DFT results

DFT-HSE06 run on Ga2SSe2 (Cm), neutral S vacancy, 30-atom cell, from the pure elements (remark: doubtful: it includes the strain energy of another functional's geometry) finished: formation energy = 3.20 eV
DFT-PBEsol run on YNi₄As₂ (P4₂/mnm), neutral missing As atom, 28-atom cell, from the pure elements finished: formation energy = 3.00 eV
DFT (LDA) run on Ba₃SrTa₂O₉ (P6₃/m), neutral missing Ta atom, 30-atom cell, from the pure elements (remark: doubtful: it includes the strain energy of another functional's geometry) finished: formation energy = 17.05 eV
r2SCAN+rVV10 run on KCr₃S₅ (C2/m), neutral missing Cr atom (site 4 of 4), 36-atom cell, from the pure elements (remark: not the ground state) finished: formation energy = 4.50 eV
SOGGA11 run on Sc2Ni3Si (P63/mmc), neutral Sc vacancy, 36-atom cell, from the pure elements (remark: doubtful: it includes the strain energy of another functional's geometry) finished: formation energy = 0.93 eV
r2SCAN+D3(BJ) run on TaSn₃S₄Se₄ (P2/m), neutral missing S atom (next to 3 Sn), 24-atom cell, from the pure elements finished: formation energy = 2.20 eV
DFT-HSE06 run on Ga₃AlAs₂Sb₂ (C2), neutral missing As atom (next to 2 Al and 2 Ga), 48-atom cell, from the pure elements (remark: doubtful) finished: formation energy = 3.91 eV
r2SCAN+rVV10 run on WRh7 (Fm-3m), neutral W-on-Rh antisite (next to 12 Rh), 32-atom cell, Rh-rich (remark: doubtful: it includes the strain energy of another functional's geometry) finished: formation energy = -0.28 eV
MACE-MPA-0 (machine-learned potential) run on neptunium diarsenide (P4/nmm), neutral missing As atom (8-fold site), 24-atom cell, As-rich finished: formation energy = 1.63 eV
DFT-HSE06 run on Ni₆AgS₈ (R3̄), neutral S self-interstitial, 30-atom cell, from the pure elements (remark: doubtful: it includes the strain energy of another functional's geometry) finished: formation energy = 1.64 eV
MACE-MPA-0 (machine-learned potential) run on Pd₈AuSn₆ (R3̄), neutral missing Pd atom (8-fold site), 30-atom cell, from the pure elements finished: formation energy = 0.87 eV
DFT-r2SCAN run on Al5P2Sb3 (R3m), neutral Sb vacancy (site 1 of 3), 70-atom cell, from the pure elements (remark: doubtful) finished: formation energy = 3.34 eV